{"compound": "ordered SrTe0.25Se0.75", "space_group": "R-3m", "method": "r2SCAN", "volume [Å³/atom]": 32}
{"compound": "ordered In0.4Sc0.2Al0.4N", "space_group": "R3m", "method": "PBEsol", "bulk modulus [GPa]": 158}
{"compound": "Zr2Ti2PbP", "space_group": "I4mm", "method": "vdW-DF-C09", "density of states within about 0.2 eV of the Fermi level [states/eV per atom]": 0.865}
{"compound": "ordered Cs0.5Rb0.5LaO2", "space_group": "P-6m2", "system": "biaxially strained by +3% in the (0001) plane", "method": "r2SCAN+D3(BJ)", "remark": "without LO-TO splitting", "top optical phonon [cm-1]": 413}
{"compound": "Sn3NO4F3", "space_group": "R3", "method": "r2SCAN", "remark": "without LO-TO splitting", "top optical phonon [cm-1]": 1356}
{"compound": "CaIn2PbBr6", "space_group": "R3", "system": "-1.5% uniaxial deformation along [0001]", "method": "r2SCAN", "volume [Å³/atom]": 37}
{"compound": "MgSc2Al", "space_group": "Fm-3m", "method": "SG4", "lowest optical phonon at the zone centre (negative if imaginary) [cm⁻¹]": 211.9}
{"compound": "ordered AlP0.75Sb0.25", "space_group": "Amm2", "system": "+1% uniaxial deformation along [100]", "method": "GFN1-xTB (tight binding)", "energy relative to the unstrained cell [meV/atom]": 0.638, "uniaxial stress, positive in tension [GPa]": 0.916}
{"compound": "wolframite-type ScTaO4", "space_group": "P2/c", "method": "LDA", "energy of formation [eV/atom]": -3.6}
{"compound": "EuMn2P2", "space_group": "P-3m1", "method": "PBEsol", "lowest optical phonon at the zone centre (negative if imaginary) [cm⁻¹]": 140.8}
{"compound": "Si7C", "space_group": "Amm2", "method": "SCAN+rVV10", "theoretical band gap [eV]": 0.0}
{"compound": "LuAlO3", "space_group": "Imma", "method": "MACE-MPA-0 (machine-learned potential)", "energy of formation [eV/atom]": -3.5}